Calculated properties

r²SCAN gives CaW2O6 in Pmn21 a NN W–O separation of 1.93 Å and a NN Ca–O separation of 2.48 Å.
r²SCAN+U+rVV10 gives vanadyl hydroxide in C2/c a Js of 0.23 T.
HSE predicts that Se on Zn's site in Cd2ZnSe3 in Imm2 (remark: further charges may be stable) has a transition level ε(2+/+) measured from the VBM of 0.27 eV, a transition level ε(2+/+) measured down from the CBM of 1.44 eV, a transition level ε(+/0) measured from the VBM of 0.50 eV, a transition level ε(+/0) measured down from the CBM of 1.21 eV, a transition level ε(0/2−) measured from the VBM of 1.70 eV and a transition level ε(0/2−) measured down from the CBM of 0.01 eV.
DD-RSH-CAM predicts that a H interstitial in Hf7ZrO16 in P-1 has a transition level ε(+/−) measured from the VBM of 4.74 eV and a transition level ε(+/−) measured down from the CBM of 1.96 eV.
r²SCAN with HSE06 band edges gives Al incorporated on the Zn sublattice in BeZnGe2As4 in I-42m a transition level ε(+/0) measured from the VBM of 0.45 eV and a transition level ε(+/0) measured down from the CBM of 0.01 eV.
r²SCAN predicts that the (001) surface of Ca4P2O in I4/mmm (ending in Ca over P) has an occupied surface-state level above the bulk VBM of 0.12 eV and an isotropic part of the surface stress tensor (positive for tension) of 1.2 N/m.
r²SCAN with HSE06 band edges gives Si vacancy in SrMg3SiN4 in I41/a a transition level ε(4+/3+) measured from the VBM of 0.24 eV, a transition level ε(4+/3+) measured down from the CBM of 3.52 eV, a transition level ε(3+/2+) measured from the VBM of 1.11 eV, a transition level ε(3+/2+) measured down from the CBM of 2.65 eV, a transition level ε(2+/+) measured from the VBM of 1.58 eV and a transition level ε(2+/+) measured down from the CBM of 2.18 eV.
r²SCAN predicts that Heusler Co2NbAl(100) in Fm-3m (a half-occupied layer of Co termination above NbAl) has an isotropic part of the surface stress tensor (positive for tension) of 2.7 N/m.
HSE gives B-type yttrium oxide(010) (Y2O3 termination above Y2O3, from the bulk band edges) an ionization potential of 5.62 eV.
r²SCAN with HSE06 band edges gives interstitial O in Ca2MgO3 in P-3m1 (in the growth that favours it most) (remark: further charges may be stable) a charge-state +1 formation energy (EF at the VB maximum) of 1.61 eV, a charge-state 0 formation energy (EF at the VB maximum) of 2.52 eV, a charge-state -1 formation energy (EF at the VB maximum) of 6.12 eV and a charge-state -2 formation energy (EF at the VB maximum) of 9.56 eV.
r²SCAN gives Zn incorporated on the Ga sublattice next to Be incorporated on the Ga sublattice in monoclinic gallium oxide (remark: the host may rearrange around Be_Ga–Zn_Ga(+1)) a binding energy Eb (isolated defects minus complex) for (Be_Ga-Zn_Ga)[+] formed from Be_Ga[0] + Zn_Ga[+] of 0.25 eV.
r²SCAN gives antiperovskite Y3InC(100) (Y2C termination above YIn) a work function φ of 3.28 eV.
r²SCAN with HSE06 band edges gives a Fe interstitial in wurtzite gallium nitride a transition level ε(3+/2+) measured from the VBM of 0.41 eV, a transition level ε(3+/2+) measured down from the CBM of 2.79 eV, a transition level ε(2+/+) measured from the VBM of 1.75 eV, a transition level ε(2+/+) measured down from the CBM of 1.45 eV, a transition level ε(+/0) measured from the VBM of 2.95 eV and a transition level ε(+/0) measured down from the CBM of 0.25 eV.
r²SCAN gives C49 titanium disilicide(110) in Cmcm (Ti termination above Si) an isotropic part of the surface stress tensor (positive for tension) of 1.3 N/m.
r²SCAN gives MgSn2F6(001) in P21/c (Sn termination above F) a specific surface energy of 0.32 J m-2.
r²SCAN predicts that CsCl-type HfRh(110) (HfRh termination above HfRh) has an isotropic part of the surface stress tensor (positive for tension) of 3.2 N/m.